First-principles data

At the DFT (LDA) level, AlAsGa2InSb3 (Pm) shows a formation energy from the elements of -0.16 eV atom⁻¹.

At the optB88-vdW+U+SOC level, thortveitite-type Co2O7P2 shows a net magnetization of 0.54 μB per atom.

At the MS-B86bl level, LiNa2AgI4 (lithium sodium silver iodide) (I-42m) shows a conduction-band effective mass of 0.38 m₀.

At the DFT-r2SCAN level, Al2B3N4P (Imm2) (remark: doubtful) shows a mh* (harmonic average over directions) of 0.410 m₀.

According to DD-RSH-CAM, Sr3Ti2SnO9 (strontium titanium tin oxide) (P-3m1) (-3.6% strain along [11-20], no Poisson relaxation) has a calculated VBM–CBM gap of 5.57 eV.

At the DFT-r2SCAN level, TaMoAu2 intermetallic (Pmmm) shows a calculated density of 16.67 g/cm^3, an average nearest-neighbor distance ⟨dNN⟩ of 2.770 Å, a unit-cell edge length a of 2.797 Å, a unit cell dimension b of 4.283 Å, a unit-cell edge length c of 5.577 Å and an average distance from the Au site to its 12 nearest neighbors of 2.873 Å.

According to rMS-RPBEl, HfNb2Mo intermetallic (P4/mmm) ([001], [100] shear strain component = +1.5%) has an electronic density of states near the Fermi level (within about 0.2 eV) of 1.203 states/eV per atom, an average band velocity magnitude at EF of 4.236 10⁵ m/s, a strain energy Es of 0.435 meV/atom and a shear stress component of 0.527 GPa.

According to PBEsol+SOC, CrP (Cmcm) has an electronic density of states near the Fermi level (within about 0.2 eV) of 0.955 states/eV per atom.

According to r2SCANh, BCu2GaSe3Te (P1) (remark: doubtful: it includes the strain energy of another functional's geometry) has a mixing enthalpy with respect to I-4 Cu2GaBSe4 and I-4 Cu2GaBTe4 of 16.89 meV/atom.

At the DFT-HSE06 level, Sc2NO (R-3m) (remark: without LO-TO splitting) shows an ω_max(Γ) of 545 cm-1.

At the HSEsol level, CaMgRh2N2 (calcium magnesium rhodium nitride) (P4/mmm) shows an electronic density of states near the Fermi level (within about 0.4 eV) of 0.364 states/eV per atom and a maximum phonon frequency at Γ (simulation cell) of 863.9 cm-1.

According to DFT-PBEsol, NaCaLuH6 (sodium calcium lutetium hydride) (P-6) has a static dielectric constant of 11.8.